{"formula": "NaLi2In6", "sg": "Immm", "xc": "r²SCAN", "unscreened Drude ħω_p [eV]": 4.84, "lowest unscreened intraband plasma energy over electric-field directions [eV]": 2.78, "lowest plasmon energy ħω_pl [eV]": 11.15, "solar-weighted absorptance of an optically thick sample [%]": 34, "light transmittance τv of a 10 nm layer [%]": 11, "hyperbolic bandwidth [eV]": 0.21}
{"formula": "La2RhAuCd4", "sg": "Amm2", "xc": "r²SCAN", "unscreened Drude ħω_p [eV]": 3.27, "lowest unscreened intraband plasma energy over electric-field directions [eV]": 2.21, "lowest plasmon energy ħω_pl [eV]": 9.03, "solar-weighted absorptance of an optically thick sample [%]": 44, "light transmittance τv of a 10 nm layer [%]": 20, "hyperbolic bandwidth [eV]": 0.00}
{"formula": "NbS", "sg": "Pnma", "xc": "r²SCAN", "unscreened Drude ħω_p [eV]": 3.96, "lowest unscreened intraband plasma energy over electric-field directions [eV]": 3.19, "lowest plasmon energy ħω_pl [eV]": 22.35, "solar-weighted absorptance of an optically thick sample [%]": 46, "light transmittance τv of a 10 nm layer [%]": 23, "hyperbolic bandwidth [eV]": 0.00}
{"formula": "La2NiRh3", "sg": "R-3m", "xc": "r²SCAN", "unscreened Drude ħω_p [eV]": 3.35, "lowest unscreened intraband plasma energy over electric-field directions [eV]": 3.20, "lowest plasmon energy ħω_pl [eV]": 10.65, "localised surface plasmon Q factor (−ε1/ε2) for 633 nm light": 0.23, "solar-weighted absorptance of an optically thick sample [%]": 40, "light transmittance τv of a 10 nm layer [%]": 22}
{"formula": "Au5In", "sg": "R32", "xc": "r²SCAN", "unscreened Drude ħω_p [eV]": 7.73, "lowest unscreened intraband plasma energy over electric-field directions [eV]": 7.58, "localised surface plasmon Q factor (−ε1/ε2) for 633 nm light": 2.4, "solar-weighted absorptance of an optically thick sample [%]": 21, "light transmittance τv of a 10 nm layer [%]": 43, "hyperbolic bandwidth [eV]": 0.00}
{"formula": "Sc4CuZnAl2", "sg": "R-3m", "xc": "r²SCAN", "unscreened Drude ħω_p [eV]": 3.25, "lowest plasmon energy ħω_pl [eV]": 13.76, "localised surface plasmon Q factor (−ε1/ε2) for 633 nm light": 0.04, "solar-weighted absorptance of an optically thick sample [%]": 47, "light transmittance τv of a 10 nm layer [%]": 26, "hyperbolic bandwidth [eV]": 0.00}
{"formula": "La6N5S", "sg": "C2/m", "xc": "r²SCAN", "unscreened Drude ħω_p [eV]": 2.97, "lowest unscreened intraband plasma energy over electric-field directions [eV]": 2.88, "lowest plasmon energy ħω_pl [eV]": 1.14, "transparency bandwidth above the plasmon resonance [eV]": 0.56, "solar-weighted absorptance of an optically thick sample [%]": 71, "light transmittance τv of a 10 nm layer [%]": 67}
{"formula": "ZrRuZn11", "sg": "C2/m", "xc": "r²SCAN", "unscreened Drude ħω_p [eV]": 3.81, "lowest unscreened intraband plasma energy over electric-field directions [eV]": 3.44, "lowest plasmon energy ħω_pl [eV]": 13.71, "localised surface plasmon Q factor (−ε1/ε2) for 633 nm light": 0.08, "solar-weighted absorptance of an optically thick sample [%]": 39, "light transmittance τv of a 10 nm layer [%]": 22}
{"formula": "Pd3AgZn", "sg": "C2/m", "xc": "r²SCAN", "unscreened Drude ħω_p [eV]": 5.59, "lowest unscreened intraband plasma energy over electric-field directions [eV]": 4.49, "localised surface plasmon Q factor (−ε1/ε2) for 633 nm light": 0.40, "solar-weighted absorptance of an optically thick sample [%]": 36, "light transmittance τv of a 10 nm layer [%]": 28, "hyperbolic bandwidth [eV]": 0.00}
{"formula": "MgHf2ZrN", "sg": "P4/mmm", "xc": "r²SCAN", "unscreened Drude ħω_p [eV]": 3.89, "lowest unscreened intraband plasma energy over electric-field directions [eV]": 3.70, "lowest plasmon energy ħω_pl [eV]": 13.78, "solar-weighted absorptance of an optically thick sample [%]": 48, "light transmittance τv of a 10 nm layer [%]": 27, "hyperbolic bandwidth [eV]": 0.00}
{"formula": "Ti6CoNi2", "sg": "Amm2", "xc": "r²SCAN", "unscreened Drude ħω_p [eV]": 2.23, "lowest unscreened intraband plasma energy over electric-field directions [eV]": 2.02, "lowest plasmon energy ħω_pl [eV]": 15.39, "solar-weighted absorptance of an optically thick sample [%]": 43, "light transmittance τv of a 10 nm layer [%]": 19, "hyperbolic bandwidth [eV]": 0.00}
{"formula": "SrNiZn", "sg": "P-6m2", "xc": "r²SCAN", "unscreened Drude ħω_p [eV]": 4.75, "lowest unscreened intraband plasma energy over electric-field directions [eV]": 3.71, "lowest plasmon energy ħω_pl [eV]": 6.15, "localised surface plasmon Q factor (−ε1/ε2) for 633 nm light": 0.30, "solar-weighted absorptance of an optically thick sample [%]": 39, "light transmittance τv of a 10 nm layer [%]": 31}